First-principles data

Na₄CaP₂ in R3̄m; G₀W₀@r2SCAN; calculated G0W0+SOC direct band gap 2.09 eV; calculated G₀W₀+SOC gap difference E_g(direct) − E_g(fundamental) 0.03 eV
copper(I) oxide (Cu₂O) in Pn3̄m; HSE06; magnetic moment 0.0 μB per atom
UIr₃B₂ in P6/mmm; r2SCAN+rVV10 (remark: the magnetic order is undecided); magnetic moment 0.3 μB per atom
TaH in P4/nmm; r2SCAN; mass density 14.76 g/cm^3; energy relative to competing phases 20 meV/atom; E_coh 5.34 eV/atom; DOS at the Fermi level 0.17 per eV per atom; vs experiment: TaH (phase not stated): density = 15.1 g/cm³ (298 K)
TaCoSi in Pnma; r2SCAN+rVV10; solar absorptivity of a planar surface 45 %; LSPR quality factor −ε′/ε″ (λ = 633 nm) 0.00; reflectance at 633 nm 52 %; luminous transmittance in daylight (10 nm film) 20 %; polarization contrast in reflectance at 633 nm 8 points; plasma frequency anisotropy ω_p,mid/ω_p,max along the principal axes 0.84
Ti2CuN in P63/mmc; isotropic Eliashberg theory in r2SCAN; superconducting critical temperature T_c (isotropic Migdal–Eliashberg, r2SCAN) 0.1 K
Ti₂Mo₃Si₃ in P1; r2SCAN+rVV10, from the Fermi surface; direction-averaged plasma frequency 1.73 eV
CsAl₂S₃Br in C2; r2SCAN+rVV10; min ω_opt(Γ) -13 1/cm; highest optical phonon frequency for q → 0 including the nonanalytic term 557 1/cm